The F–Ti complex (F<sub>O</sub>–Ti<sub>Hf</sub>) in hafnium zirconate in Pc (polar orthorhombic phase, Hf and Zr in alternate (001) planes, charge +2, spin 1/2, on the O site with 1 Hf and 2 Zr at a mean 2.11 Å, about C1 symmetry, nucleus: O with 2 Hf at 2.06 to 2.11 Å and 1 Zr at 2.19 Å, 2.78 Å from the atom with the most spin) was studied in HSE06 hybrid DFT, where its principal ¹⁷O hyperfine value (smallest in size) equals 0.02 MHz, its principal ¹⁷O hyperfine value (middle in size) equals 0.18 MHz, its principal ¹⁷O hyperfine value (largest in size) equals -13.6 MHz and its core-polarization part of the isotropic ¹⁷O hyperfine coupling equals 3.74 MHz.
An oxygen divacancy (V<sub>O</sub>–V<sub>O</sub>) in indium gallium zinc oxide in P2/m (Ga and Zn ordered in rows, charge +1, spin 1/2, on the O site with 3 In and 1 Zn at a mean 2.12 Å and the O site with 3 In and 1 Zn at a mean 2.12 Å, about C2h symmetry, nucleus: O with 2 Ga at 1.90 to 1.91 Å and 1 Zn at 1.95 Å, 3.21 Å from the atom with the most spin, mean of 2 alike) was studied in HSE06 hybrid DFT (remark: this charge is never the stable one), where its principal ¹⁷O hyperfine value (smallest in size) equals -20.6 MHz, its principal ¹⁷O hyperfine value (middle in size) equals -20.7 MHz, its principal ¹⁷O hyperfine value (largest in size) equals -29.5 MHz and its core-polarization part of the isotropic ¹⁷O hyperfine coupling equals 1.97 MHz.
Within HSE06 hybrid DFT, the La–H complex (La<sub>Hf</sub>–H<sub>i</sub>) in hafnon (hafnium orthosilicate) (charge +2, spin 1, about C1 symmetry, nucleus: O with 1 Si at 1.66 Å and 2 Hf at 2.20 to 2.31 Å, 7.76 Å from the atom with the most spin) (remark: the defect's images may have set the spin's place) is found to have a principal ¹⁷O hyperfine value (smallest in size) of 2.06 MHz, a principal ¹⁷O hyperfine value (middle in size) of 2.82 MHz, a principal ¹⁷O hyperfine value (largest in size) of -94.4 MHz and a core-polarization part of the isotropic ¹⁷O hyperfine coupling of 27.3 MHz.
Within HSE06 hybrid DFT, the Na–Ti complex (Na<sub>Mg</sub>–Ti<sub>Mg</sub>) in magnesia in Fm-3m (charge -1, spin 1, about C2v symmetry, nucleus: O with 5 Mg at 2.07 to 2.13 Å and 1 Ti at 2.17 Å, 2.17 Å from the atom with the most spin, mean of 2 alike) is found to have a principal ¹⁷O hyperfine value (smallest in size) of -2.24 MHz, a principal ¹⁷O hyperfine value (middle in size) of 2.70 MHz, a principal ¹⁷O hyperfine value (largest in size) of 3.29 MHz and a core-polarization part of the isotropic ¹⁷O hyperfine coupling of 0.52 MHz.
La on Hf's site next to interstitial Cu in monoclinic HfO2 in P21/c (charge +1, spin 1/2, about C1 symmetry, nucleus: O with 1 Cu at 1.91 Å, 2 Hf at 2.14 to 2.15 Å and 1 La at 2.42 Å, 1.91 Å from the atom with the most spin) was studied in HSE06 hybrid DFT, where its principal ¹⁷O hyperfine value (smallest in size) equals -13.3 MHz, its principal ¹⁷O hyperfine value (middle in size) equals -13.4 MHz, its principal ¹⁷O hyperfine value (largest in size) equals -62.7 MHz and its core-polarization part of the isotropic ¹⁷O hyperfine coupling equals 13.1 MHz.
Within HSE06 hybrid DFT, a Mn-for-Ti substitution (Mn<sub>Ti</sub>) in anatase titania (charge -1, spin 2, about D2d symmetry, nucleus: O with 2 Ti at 1.85 to 1.92 Å and 1 Mn at 2.02 Å, 2.02 Å from the atom with the most spin, mean of 4 alike) is found to have a principal ¹⁷O hyperfine value (smallest in size) of -9.40 MHz, a principal ¹⁷O hyperfine value (middle in size) of -9.81 MHz, a principal ¹⁷O hyperfine value (largest in size) of -11.6 MHz and a core-polarization part of the isotropic ¹⁷O hyperfine coupling of 0.48 MHz.
The Al–Sc complex (Al<sub>Zr</sub>–Sc<sub>Zr</sub>) in m-zirconium oxide (charge -1, spin 1/2, about C1 symmetry, nucleus: O with 3 Zr at 2.05 to 2.19 Å, 2.77 Å from the atom with the most spin) was studied in HSE06 hybrid DFT (remark: this charge is never the stable one), where its principal ¹⁷O hyperfine value (smallest in size) equals -1.80 MHz, its principal ¹⁷O hyperfine value (middle in size) equals -2.09 MHz, its principal ¹⁷O hyperfine value (largest in size) equals -20.0 MHz and its core-polarization part of the isotropic ¹⁷O hyperfine coupling equals 4.91 MHz.
Within HSE06 hybrid DFT, the Ca–Ge complex (Ca<sub>Al</sub>–Ge<sub>Al</sub>) in sapphire (aluminium oxide) (charge +1, spin 1/2, about C1 symmetry, nucleus: O with 4 Al at 1.84 to 1.98 Å, 2.8 Å from the atom with the most spin) is found to have a principal ¹⁷O hyperfine value (smallest in size) of 0.78 MHz, a principal ¹⁷O hyperfine value (middle in size) of 0.82 MHz, a principal ¹⁷O hyperfine value (largest in size) of -11.8 MHz and a core-polarization part of the isotropic ¹⁷O hyperfine coupling of 3.30 MHz.
Within HSE06 hybrid DFT, the C–K complex (C<sub>Si</sub>–K<sub>i</sub>) in alpha-quartz silicon dioxide in P3<sub>2</sub>21 (charge 0, spin 1/2, about C1 symmetry, nucleus: O with 1 C at 1.31 Å and 1 Si at 1.62 Å, 1.31 Å from the atom with the most spin) is found to have a principal ¹⁷O hyperfine value (smallest in size) of -58.0 MHz, a principal ¹⁷O hyperfine value (middle in size) of -58.8 MHz, a principal ¹⁷O hyperfine value (largest in size) of -105 MHz and a core-polarization part of the isotropic ¹⁷O hyperfine coupling of 9.88 MHz.
An Os-for-Ge substitution (Os<sub>Ge</sub>) in rutile germanium oxide (charge 0, spin 1, about D2h symmetry, nucleus: O with 2 Ge at 1.86 to 1.89 Å and 1 Os at 1.97 Å, 1.97 Å from the atom with the most spin, mean of 4 alike) was studied in HSE06 hybrid DFT, where its principal ¹⁷O hyperfine value (smallest in size) equals 3.38 MHz, its principal ¹⁷O hyperfine value (middle in size) equals 4.11 MHz, its principal ¹⁷O hyperfine value (largest in size) equals -16.6 MHz and its core-polarization part of the isotropic ¹⁷O hyperfine coupling equals 4.99 MHz.
The Ga–H complex (Ga<sub>Sn</sub>–H<sub>i</sub>) in rutile stannic oxide in P4<sub>2</sub>/mnm (charge +1, spin 1/2, about C1 symmetry, nucleus: O with 2 Sn at 2.18 Å, 1 Ga at 2.25 Å and 1 H at 2.45 Å, with the most spin) was studied in HSE06 hybrid DFT, where its principal ¹⁷O hyperfine value (smallest in size) equals 80.8 MHz, its principal ¹⁷O hyperfine value (middle in size) equals 81.6 MHz, its principal ¹⁷O hyperfine value (largest in size) equals -317 MHz and its core-polarization part of the isotropic ¹⁷O hyperfine coupling equals 115 MHz.
Within HSE06 hybrid DFT, Co on Ti's site in tetragonal SrTiO3 in I4/mcm (charge +1, spin 1, about C1 symmetry, nucleus: O with 1 Co at 1.75 Å, 1 Ti at 2.27 Å and 4 Sr at 2.66 to 2.83 Å, 1.75 Å from the atom with the most spin) (remark: a lower, rearranged state exists; some of the distortion may be the host's own) is found to have a principal ¹⁷O hyperfine value (smallest in size) of 14.7 MHz, a principal ¹⁷O hyperfine value (middle in size) of -29.4 MHz, a principal ¹⁷O hyperfine value (largest in size) of -29.6 MHz and a core-polarization part of the isotropic ¹⁷O hyperfine coupling of 19.0 MHz.
A Fe-for-La substitution (Fe<sub>La</sub>) in hexagonal lanthanum(III) oxide in P-3m1 (charge +1, spin 3, about Cs symmetry, nucleus: O with 1 Fe at 1.90 Å and 3 La at 2.49 to 2.67 Å, 1.9 Å from the atom with the most spin, mean of 2 alike) was studied in HSE06 hybrid DFT, where its principal ¹⁷O hyperfine value (smallest in size) equals -6.77 MHz, its principal ¹⁷O hyperfine value (middle in size) equals -9.78 MHz, its principal ¹⁷O hyperfine value (largest in size) equals -10.3 MHz and its core-polarization part of the isotropic ¹⁷O hyperfine coupling equals 5.25 MHz.
The S–Zn complex (S<sub>O</sub>–Zn<sub>Ga</sub>) in β-gallia in C2/m (charge 0, spin 1/2, on the Ga site with 4 O at a mean 1.84 Å and the O site with 3 Ga at a mean 1.91 Å, about Cs symmetry, nucleus: O with 4 Ga at 1.88 to 2.10 Å, 2.96 Å from the atom with the most spin, mean of 2 alike) was studied in HSE06 hybrid DFT (remark: this charge is never the stable one), where its principal ¹⁷O hyperfine value (smallest in size) equals 0.12 MHz, its principal ¹⁷O hyperfine value (middle in size) equals -0.26 MHz, its principal ¹⁷O hyperfine value (largest in size) equals -10.5 MHz and its core-polarization part of the isotropic ¹⁷O hyperfine coupling equals 2.54 MHz.